Calculated properties

Calculations on cubic ZnNiAs (F4̄3m) with PET-OMat-S (machine-learned potential) yield a Hill-averaged shear modulus G_H of 32.62 GPa, a VRH Young's modulus of 89.06 GPa, an elastic tensor component C11 of 142.9 GPa, an elastic tensor component C12 of 93.74 GPa, an elastic tensor component C44 of 39.44 GPa and a Poisson's ratio (Voigt–Reuss–Hill average) of 0.365.
Calculations on Ca2V3O8 (C2/m) (-1.5% biaxial strain in the (001) plane) with SevenNet-l3i5 (machine-learned potential) yield an energy relative to the unstrained structure of 2.703 meV/atom and a mean biaxial stress (tension positive) of -2.313 GPa.
With TM, we obtain for AlB2-type ScB₂ (P6/mmm) a density of states N(E) averaged over approximately E_F ± 0.2 eV of 0.301 states/eV per atom and an average Fermi velocity of 6.165 10⁵ m/s.
Calculations on tetragonal Al₃PtNi₄ (P4/mmm) with PET-OMat-S (machine-learned potential) yield a volume per atom of 12.3 Å3/atom.
Calculations on trigonal W₂Mo₂S₇Te (P3m1) with GFN1-xTB (tight binding) (remark: doubtful) yield an effective mass of electrons of 0.59 m0.
Calculations on TaPtS2Se2 (Pm) with HSE06+D3(BJ) (remark: doubtful: it includes the strain energy of another functional's geometry) yield a formation energy per atom of -0.63 eV/atom.
With r2SCAN+D3(BJ), we obtain for monoclinic ScSbSe₃ (P2₁/m) (+0.8% biaxial strain in the (001) plane) a hole effective mass (harmonic mean over directions) of 0.568 m0, an energy relative to the unstrained structure of 0.983 meV/atom and a mean biaxial stress (tension positive) of 0.745 GPa.
Calculations on trigonal MoTa₃N₂ (P3m1) with PBEsol+DMFT yield a calculated band gap E_g of 0.00 eV.